Calculated properties

Task: estimate the r2SCAN result for LaYTa2O8 in C2.
Answer: volume per atom 13.0 Å3/atom

Task: estimate the LDA result for MoReS2Te2 in P-6m2 (at 4.5 GPa).
Answer: theoretical electronic band gap 0.00 eV